Task: estimate the ωB97X-D3(BJ) result for gaseous BeI2⁺ (doublet, cation of: beryllium diiodide).
Answer: min. Be-I distance (centre to ligand) 2.095 Å, longest Be–I distance from the central atom to a ligand 2.284 Å and I–Be–I angle 180 °